{"compound": "CrMoF6", "space_group": "R-3", "method": "r2SCAN+U", "magnitude of the Mo quadrupole coupling constant [MHz]": 0.421, "frequency of the uppermost Mo NQR line [MHz]": 0.126, "Vzz(F) [×10²¹ V/m²]": 12.0, "(Vxx − Vyy)/Vzz at the F site": 0.29}
{"compound": "Ni9CuSn2", "space_group": "P4/mmm", "system": "119Sn Mössbauer spectrum", "method": "DFT (r2SCAN)", "isomer shift (IS) at the Sn site relative to CaSnO3 or SnO2 [mm/s]": 1.36, "quadrupole splitting (QS) at the Sn site [mm/s]": 0.00}
{"compound": "VS2", "space_group": "R-3m", "method": "r2SCAN+rVV10", "logarithmic volume derivative of the magnetic moment": 1.04, "B [GPa]": 33.0}
{"compound": "MgNbIrCu", "space_group": "F-43m", "method": "DFT (r2SCAN)", "mean Mg Bader volume [Å3]": 5.0, "mean Nb Bader volume [Å3]": 14.1, "mean Ir Bader volume [Å3]": 26.3, "mean Cu Bader volume [Å3]": 15.4}
{"compound": "LaCoGa2", "space_group": "Cmcm", "method": "DFT (r2SCAN)", "maximum ρλ over the transport axes [×10⁻¹⁶ Ω m²]": 17.4}
{"compound": "Re3S4Cl", "space_group": "P21/c", "method": "r2SCAN shifted to the HSE06 gap", "refractive index for 589 nm light polarised parallel to the b-axis": 3.02, "principal refractive index at 589 nm (axis nearly normal to the ab plane)": 3.04, "real part of the refractive index at 589 nm with the electric field 7° off the a axis": 3.30}
{"compound": "NaCmBr4", "space_group": "P-1", "method": "hybrid DFT (HSE06)", "theoretical minimum vertical gap between the valence and conduction bands [eV]": 4.92, "theoretical band gap including spin-orbit coupling [eV]": 4.45}
{"compound": "Rb4IrO4", "space_group": "C2/m", "method": "DFT (r2SCAN)", "magnitude of the Ir spin magnetic moment with spin-orbit coupling [Bohr magnetons]": 1.12, "magnitude of the O spin magnetic moment with spin-orbit coupling [Bohr magnetons]": 0.26}
{"compound": "Ce3Nd4PmN8", "space_group": "R-3m", "method": "DFT (r2SCAN)", "ωp [eV]": 2.19, "root mean square (RMS) electron velocity on the Fermi surface [×10⁵ m/s]": 2.80, "resistivity–mean free path product (ρλ) [×10⁻¹⁶ Ω m²]": 34.8, "lowest free-carrier plasma energy [eV]": 2.00, "largest intraband plasma frequency [eV]": 2.27, "electrical resistivity times electron mean free path (ρ·λ) for transport along the best axis [×10⁻¹⁶ Ω m²]": 32.1}
{"compound": "CoSn3", "space_group": "P21/m", "method": "DFT (r2SCAN)", "mean Co Bader volume [Å3]": 14.3, "mean Sn Bader volume [Å3]": 24.6}
{"compound": "ordered Ta2W0.5Mo2.5", "space_group": "P4/mmm", "method": "DFT (r2SCAN)", "remark": "metallic, and in good metals electrons carry most of the heat", "B/G": 2.59, "longitudinal wave velocity [km s⁻¹]": 5.23, "transverse wave speed cT [km s⁻¹]": 2.64, "average sound velocity [km s⁻¹]": 2.96, "characteristic Debye temperature Θ [K]": 346, "κL,min [W m-1 K-1]": 0.90}
{"compound": "Mo2Ga3Al4", "space_group": "C2/m", "method": "DFT (r2SCAN)", "average volume per atom [Å³/atom]": 15.1}
{"compound": "V3O4F2", "space_group": "P-1", "method": "r2SCAN+U", "stiffness matrix element C45 [GPa]": 15.7, "stiffness matrix element C46 [GPa]": 6.5, "stiffness matrix element C56 [GPa]": 28.5}
{"compound": "K2BaBe2H8", "space_group": "R-3m", "method": "DFT (r2SCAN)", "K 3p orbital occupancy per atom": 6.0, "centre of gravity of the occupied K 3p states with respect to the top of the valence band [eV]": -12.27, "Ba 5p orbital occupancy per atom": 6.0, "centre of gravity of the occupied Ba 5p states with respect to the top of the valence band [eV]": -10.94, "H 1s orbital occupancy per atom": 1.2, "centre of gravity of the occupied H 1s states with respect to the top of the valence band [eV]": -1.28}
{"compound": "K2Tl2PtO6", "space_group": "C2/m", "method": "DFT (r2SCAN)", "bulk modulus B [GPa]": 71}
{"compound": "LiUF5", "space_group": "I41/a", "method": "r2SCAN+U shifted to the HSE06 gap", "refractive index extrapolated to infinite wavelength": 1.58, "clamped-ion dielectric permittivity ε(∞)": 2.49, "RI at 589 nm": 1.59, "zero-frequency electronic birefringence Δn(0)": 0.015, "birefringence (λ = 589 nm)": 0.018, "Abbe number": 50}